Computed values

monoclinic intermetallic TaWRu4Pt2 (C2/m, monoclinic) was studied in r²SCAN, where its density of states within about 0.2 eV of the Fermi level equals 0.663 states/eV per atom.
Within r²SCAN, Pd4CuIn3 (P4/mmm) (on the lattice of Pd4CuAl3) is found to have a density of states within about 0.2 eV of the Fermi level of 0.288 states/eV per atom.
cubic intermetallic ZrAgZn2 (F-43m, cubic) was studied in MS-B86bl, where its density of states within about 0.2 eV of the Fermi level equals 0.361 states/eV per atom and its mean Fermi velocity equals 6.496 10⁵ m/s.
Within AM05, tetragonal intermetallic W2Pt (I4/mcm, tetragonal) (lattice fixed to that of W2Co) is found to have a density of states within about 0.2 eV of the Fermi level of 0.597 states/eV per atom.
Within rMS-RPBEl, Ir2RhAg (Pmm2) is found to have a density of states within about 0.2 eV of the Fermi level of 1.014 states/eV per atom and a mean Fermi velocity of 3.534 10⁵ m/s.
Within HSE12, inverse Heusler Mn2FeGa (F-43m, cubic) (biaxial ε_∥ = -1%, (001) plane) is found to have a density of states within about 0.2 eV of the Fermi level of 0.287 states/eV per atom, a spin polarisation near the Fermi level of -34.11 % and a largest spin moment on one atom of 4.427 μB.
Within revTPSS, tetragonal ordered NiGa0.5Al0.5 (P4/mmm, tetragonal) is found to have a density of states within about 0.2 eV of the Fermi level of 0.424 states/eV per atom and a mean Fermi velocity of 6.985 10⁵ m/s.
Within MS-B86bl, tetragonal Ti2Pt2NiCuAl2 (P-4m2, tetragonal) (at 10 GPa) is found to have a density of states within about 0.2 eV of the Fermi level of 0.574 states/eV per atom.
cubic intermetallic WCr2 (Fd-3m, cubic) was studied in HSE, where its density of states within about 0.2 eV of the Fermi level equals 0.743 states/eV per atom.
cubic intermetallic TiFeCoGa (F-43m, cubic) (lattice fixed to that of TiFeCoAl) was studied in TPSS, where its density of states within about 0.2 eV of the Fermi level equals 0.166 states/eV per atom, its mean Fermi velocity equals 2.102 10⁵ m/s and its largest spin moment on one atom equals 0.000 μB.
Within AM05, rhombohedral ordered In0.75Ga0.25Sb (R-3m, rhombohedral) is found to have a density of states within about 0.2 eV of the Fermi level of 0.631 states/eV per atom.
CaCuNiGa2 (I-4m2) was studied in r²SCAN, where its density of states within about 0.2 eV of the Fermi level equals 0.504 states/eV per atom, its Drude plasma energy (mean over directions) equals 5.984 eV, its Drude plasma energy (in the basal plane) equals 6.195 eV, its resistivity times mean free path, ρλ (mean over directions) equals 9.673 10⁻¹⁶ Ω m² and its resistivity times mean free path, ρλ (in the basal plane) equals 8.719 10⁻¹⁶ Ω m².